Calculated properties

According to HSE06 hybrid DFT, the Hf-Mg pair (HfSi–MgSi) in β-Si₃N₄ (charge -1, spin 1/2, about Cs symmetry, nucleus: N with 1 Si at 1.69 Å, 1 Hf at 1.98 Å and 1 Mg at 2.01 Å, with the most spin) has a principal component of A(¹⁴N) with the smallest absolute value of -16.0 MHz, an intermediate-magnitude principal value of the ¹⁴N hyperfine tensor of -16.9 MHz, a largest-magnitude principal value of the ¹⁴N hyperfine tensor of 87.7 MHz and a core spin-polarisation contribution to the ¹⁴N Fermi contact term of -34.4 MHz.
According to HSE06 hybrid DFT, a Ge dangling bond (backed by two Ge and one Si) near the interface of SiO2 on relaxed Si0.25Ge0.75(001) (0.5 Å into the Si0.25Ge0.75 from interface 2, total charge 0, reaction: Ge• + HCl → Ge-Cl + H) (remark: one path at one site in one model; the released atom ends up bonded, not free; an end point may not be fully relaxed; the path dips below its start; the reactants have a lower arrangement; not checked against measurements) has an energy of reaction (final minus initial state) of -0.86 eV.
At the r2SCAN+rVV10 level, F₂ on aminated monoclinic HfO₂(001) bearing 3.8 nm⁻² bridging NH₂ and 3.8 nm⁻² bridging OH (molecular adsorbate, areal density 0.95 nm⁻²) (remark: the surface is metastable, as it has a lower form; at best metastable, as a reacted form is lower in r2SCAN+rVV10) shows a deformation energy of the substrate of 0.06 eV, a deformation energy of the adsorbate of 0.30 eV, an adsorbate-surface interaction energy E_int at the adsorbed geometry of -0.76 eV, a nonlocal vdW term of the adsorption energy of -0.08 eV, a ΔE_ZPE on adsorption of 0.01 eV and a highest adsorbate harmonic frequency of 604 cm^-1.
According to HSE06 on r2SCAN geometries, an In atom (neighbours O at 2.10, 2.14, 2.15 and 2.20 Å; H at 1.84 Å; nearest metal Zn at 3.00 Å; 1.84 Å from the defect) at interstitial H (charge -1; as H on metal; nearest metals In at 1.8 Å, Ga at 1.9 Å, Zn at 2.5 Å, Zn at 3.2 Å and In at 3.3 Å) in a-InGaZnO (In:Ga:Zn = 2:1:3) (remark: such values missed their lab check, which had only other elements; a learned potential made the glass; usually not the lowest form at this charge; includes a lasting rearrangement of the glass) has a quadrupole coupling constant C_Q of ¹¹⁵In of 330 MHz and an EFG asymmetry parameter η of 0.25.
According to PBEsol on r2SCAN geometries, Zr-site K in amorphous Zr₄₁Si₁₁N₄₈ (average over sites) (remark: not checked against measurements; a learned potential made the glass; only 2 sites gave a value; sites were chosen for an easy hop of the host's atom) has a binding energy of the solute–V_Zr pair at neighbouring sites (positive = bound) of -0.13 eV, an Em into a neighbouring V_Zr of 0.74 eV and a vacancy-assisted diffusion activation energy measured from the Zr self-diffusion value (difference of migration barriers, less the binding to the vacancy) of -1.62 eV.
According to HSE06 hybrid DFT, Nb at the Ga position (NbGa) in GaAl₃P₄ (space group P-43m) (alloy with ordered site occupancies) has a minimum stable charge q_min of 0.00 e.
At the HSE06 hybrid DFT level, Sn at the P position (SnP) in zinc-blende GaP (spin state with total moment 2 μB for defect charge +1 and 1 μB for defect charge 0) (remark: the spin is unsure; such values missed their lab check) shows a Franck–Condon relaxation energy in charge state +1 after a vertical transition from charge state 0 of 0.18 eV, a Huang-Rhys parameter for charge state +1, from the relaxed geometry of charge state 0 of 9.1, a ħω_eff, charge state q = +1, along the +1/0 configuration coordinate of 18 meV, a Franck–Condon relaxation energy in charge state 0 after a vertical transition from charge state +1 of 0.24 eV, a Huang-Rhys parameter for charge state 0, from the relaxed geometry of charge state +1 of 10 and a ħω_eff, charge state q = 0, along the +1/0 configuration coordinate of 22 meV.
According to r2SCAN meta-GGA, a Zn atom (bonded to 5 O; to 4 O without the defect; 3.45 Å from the defect) at an O vacancy holding one H (charge -1; as H on metal; the missing O was bonded to 2 In and 2 Zn; nearest metals In at 1.9 Å, Zn at 2.1 Å, Zn at 2.1 Å, In at 2.2 Å and Zn at 3.5 Å) in amorphous indium zinc oxide with an atomic In:Zn ratio of 1:2 (remark: not checked against measurements; a learned potential made the glass; it may ionize in a larger cell; metals trap two of the electrons, and in HSE06 such forms are almost never as stable as charge +1; without the cell's charged background, about 0.2 eV higher per unit of positive charge; with the core hole its sign may differ) has an initial-state chemical shift of the Zn 1s binding energy from its mean in the defect-free film of 0.10 eV and a change in the atom's initial-state Zn 1s binding energy on introducing the defect of -0.03 eV.
According to ωB97M-V/C-PCM//B3LYP-D4, the aqueous cleavage of the Si-O bond of Si(OSiH3)2(O⁻)-OSiH3 (a cluster model of SiO2 in an alkali) by H3PO4 (1 M etchant, 3 more waters treated explicitly, associative channel) (remark: this method missed its lab check) has a Gibbs free energy barrier at 25 °C (largest rise from the reactants or any preceding minimum) of 50.0 kJ/mol and a per-bond log10 TST rate (rate in s⁻¹) for 1 M etchant at T = 25 °C of 4.0.
According to HSE06 on r2SCAN geometries, an O atom (bonded to 1 Ga and 3 Zn; 3.37 Å from the defect) at an O vacancy holding one H (charge +1; as H on metal; the missing O was bonded to 2 Ga and 1 Zn; nearest metals Zn at 1.9 Å, Ga at 2.0 Å, Ga at 2.4 Å, Zn at 3.2 Å and Ga at 3.3 Å) in amorphous Ga-Zn oxide (Ga:Zn = 1:2) (remark: such values missed their lab check; a learned potential made the glass) has a ¹⁷O QCC (C_Q) of 2.05 MHz.
At the harmonic transition-state theory on r2SCAN+rVV10//rev-vdW-DF2 level, the reaction CH3OH* → CH3* + OH* on Mo(110) precovered with 8.0 O per nm² (1.12 nm² cell) (remark: the same calculation in rev-vdW-DF2 missed its lab check on clean surfaces' barriers) shows a decadic logarithm of the forward rate coefficient in s⁻¹ at 200 °C of 3.1, a decadic logarithm of the forward rate coefficient in s⁻¹ at 300 °C of 5.0, a decadic logarithm of the forward rate coefficient in s⁻¹ at 400 °C of 6.4 and a log10 of the reverse reaction rate per site in s⁻¹ at unit coverages and 300 °C of -8.2.
According to r2SCAN meta-GGA, a Ga atom (bonded to 4 O; 3.84 Å from the defect) at interstitial H (charge +1; as a hydroxyl; nearest metals Ga at 2.5 Å, Ga at 2.6 Å, In at 2.7 Å, Ga at 3.2 Å and Ga at 3.4 Å) in amorphous In-Ga oxide (In:Ga = 1:5) (remark: not checked against measurements; a learned potential made the glass; includes a lasting rearrangement of the glass; without the cell's charged background, about 0.2 eV higher per unit of positive charge; with the core hole its sign may differ) has an initial-state chemical shift of the Ga 1s binding energy from its mean in the defect-free film of -0.48 eV and a change in the atom's initial-state Ga 1s binding energy on introducing the defect of -0.21 eV.